Task: estimate the HSE06 on r2SCAN geometries result for the 12 In atoms in amorphous 1:3:2 indium-gallium-zinc oxide (melt-quench model no. 3, without defects) (remark: such values missed their lab check, which had only other elements; a learned potential made the glass).
Answer: mean size of the quadrupole coupling C_Q of ¹¹⁵In (over all) 186 MHz, mean size of the quadrupole coupling C_Q of ¹¹⁵In (over the 6 bonded to 5 O) 206 MHz and mean size of the quadrupole coupling C_Q of ¹¹⁵In (over the 6 bonded to 6 O) 166 MHz

Task: estimate the LAK on r2SCAN geometries result for the 36 In atoms in amorphous In-Ga-Zn oxide (In:Ga:Zn = 3:1:2) (defect-free, quenched sample 7) (remark: such values missed their lab check, which had only other elements; a learned potential made the glass).
Answer: mean size of the quadrupole coupling C_Q of ¹¹⁵In (over all) 215 MHz, mean size of the quadrupole coupling C_Q of ¹¹⁵In (over the 13 bonded to 5 O) 218 MHz and mean size of the quadrupole coupling C_Q of ¹¹⁵In (over the 22 bonded to 6 O) 211 MHz

Task: estimate the r2SCAN result for the 36 In atoms in indium zinc oxide (amorphous, 1 In per 1 Zn) (melt-quench model no. 1, without defects) (remark: such values missed their lab check, which had only other elements; a learned potential made the glass).
Answer: mean size of the quadrupole coupling C_Q of ¹¹⁵In (over all) 204 MHz, mean size of the quadrupole coupling C_Q of ¹¹⁵In (over the 16 bonded to 5 O) 230 MHz and mean size of the quadrupole coupling C_Q of ¹¹⁵In (over the 18 bonded to 6 O) 161 MHz

Q: What does r2SCAN give for amorphous In-Ga-Zn oxide (In:Ga:Zn = 1:1:4) (defect-free) (remark: such values missed their lab check, which had only other elements; a learned potential made the glass)?
A: The mean size of the quadrupole coupling C_Q of ¹¹⁵In (mean over 4 quenched samples) is 200 MHz, the mean size of the quadrupole coupling C_Q of ¹¹⁵In (lowest of 4 quenched samples) is 188 MHz, the mean size of the quadrupole coupling C_Q of ¹¹⁵In (highest of 4 quenched samples) is 214 MHz and the scatter (1σ) of the mean size of the quadrupole coupling C_Q of ¹¹⁵In (over 4 quenched samples) is 11 MHz.

Q: What does HSE06 on r2SCAN geometries give for amorphous 1:3:6 indium-gallium-zinc oxide (no defects) (remark: such values missed their lab check, which had only other elements; a learned potential made the glass)?
A: The mean size of the quadrupole coupling C_Q of ¹¹⁵In (mean over 4 quenched samples) is 230 MHz, the mean size of the quadrupole coupling C_Q of ¹¹⁵In (lowest of 4 quenched samples) is 193 MHz, the mean size of the quadrupole coupling C_Q of ¹¹⁵In (highest of 4 quenched samples) is 278 MHz and the scatter (1σ) of the mean size of the quadrupole coupling C_Q of ¹¹⁵In (over 4 quenched samples) is 41 MHz.

Q: What does HSE06 on r2SCAN geometries give for the 24 In atoms in low-density amorphous InGaZnO₄ (5.24 g/cm³) (melt-quench model no. 1, without defects) (remark: such values missed their lab check, which had only other elements; a learned potential made the glass)?
A: The mean size of the quadrupole coupling C_Q of ¹¹⁵In (over all) is 239 MHz, the mean size of the quadrupole coupling C_Q of ¹¹⁵In (over the 18 bonded to 5 O) is 252 MHz and the mean size of the quadrupole coupling C_Q of ¹¹⁵In (over the 4 bonded to 6 O) is 169 MHz.

Task: estimate the HSE06 on r2SCAN geometries result for the 18 In atoms in amorphous 1:2:1 indium-gallium-zinc oxide (melt-quench model no. 3, without defects) (remark: such values missed their lab check, which had only other elements; a learned potential made the glass).
Answer: mean size of the quadrupole coupling C_Q of ¹¹⁵In (over all) 232 MHz, mean size of the quadrupole coupling C_Q of ¹¹⁵In (over the 7 bonded to 5 O) 230 MHz and mean size of the quadrupole coupling C_Q of ¹¹⁵In (over the 11 bonded to 6 O) 234 MHz

Task: estimate the HSE06 on r2SCAN geometries result for the 36 In atoms in amorphous 2:1:1 indium-gallium-zinc oxide (melt-quench model no. 2, without defects) (remark: such values missed their lab check, which had only other elements; a learned potential made the glass).
Answer: mean size of the quadrupole coupling C_Q of ¹¹⁵In (over all) 205 MHz, mean size of the quadrupole coupling C_Q of ¹¹⁵In (over the 16 bonded to 5 O) 216 MHz and mean size of the quadrupole coupling C_Q of ¹¹⁵In (over the 18 bonded to 6 O) 193 MHz